Calculated properties

* Hf2ZrAg (P4/mmm, tetragonal): r²SCAN minimum Hf–Ag interatomic distance 2.99 Å, minimum Hf–Zr interatomic distance 3.13 Å
* C10H10O6 (P-1, triclinic): r²SCAN+rVV10 shifted to the HSE06 gap energy at which direct absorption first reaches 1 per micrometre 4.49 eV, calculated absorption edge offset above Eg 0.05 eV, energy at which direct absorption first reaches 10 per micrometre 4.56 eV, α_direct at λ = 589 nm 0.00 per μm, ideal solar cell efficiency for a 0.5 μm thick absorber with direct absorption only 0.0 %